formula; space group; case; theory; result
NiPdSe2; Pnnm, No. 58; -; DFT-LDA; density of electronic states g(E) within roughly 0.2 eV on either side of the Fermi level 0.557 states/eV per atom
Mg4RhPd2Ag; R-3m, No. 166; +3% biaxial strain in the (0001) plane, other dimensions held; vdW-DF-C09; density of electronic states g(E) within roughly 0.2 eV on either side of the Fermi level 0.424 states/eV per atom
CoPd7; I4/mmm; -; DFT-LDA; "density of electronic states g(E) within roughly 0.2 eV on either side of the Fermi level 1.536 states/eV per atom; spin polarisation in the vicinity of the Fermi level -40.83 %; highest spin magnetic moment among all atomic sites 2.036 μ_B"
Ti2Mo3; C2/m, No. 12; -; DFT-LDA; density of electronic states g(E) within roughly 0.2 eV on either side of the Fermi level 1.069 states/eV per atom
Sr2Pd3AuBi4; P-4m2, No. 115; -; MS-B86bl; density of electronic states g(E) within roughly 0.2 eV on either side of the Fermi level 0.424 states/eV per atom
Zr2CrWN4; C2/m, No. 12; on the lattice of Zr2TiWN4; r2SCAN meta-GGA; "density of electronic states g(E) within roughly 0.2 eV on either side of the Fermi level 0.301 states/eV per atom; spin polarisation in the vicinity of the Fermi level -2.47 %; highest spin magnetic moment among all atomic sites 2.719 μ_B"
HfAu5; Cmmm, No. 65; on the lattice of HfRh5; HSE06 hybrid DFT; density of electronic states g(E) within roughly 0.2 eV on either side of the Fermi level 0.348 states/eV per atom
GeSnO2Br2; P4mm, No. 99; -; rev-vdW-DF2; density of electronic states g(E) within roughly 0.2 eV on either side of the Fermi level 0.542 states/eV per atom
Ca2Ir4InGe3; P-4m2, No. 115; -3.6% uniaxial strain along [001]; OFR2; density of electronic states g(E) within roughly 0.2 eV on either side of the Fermi level 0.441 states/eV per atom
Hf4C3S; Cmmm; -; rSCAN; density of electronic states g(E) within roughly 0.2 eV on either side of the Fermi level 0.219 states/eV per atom
Cr3In; Pm-3n, No. 223; -; r2SCAN meta-GGA; density of electronic states g(E) within roughly 0.2 eV on either side of the Fermi level 0.847 states/eV per atom
AgTi7; Fm-3m; -; vdW-DF; density of electronic states g(E) within roughly 0.2 eV on either side of the Fermi level 1.956 states/eV per atom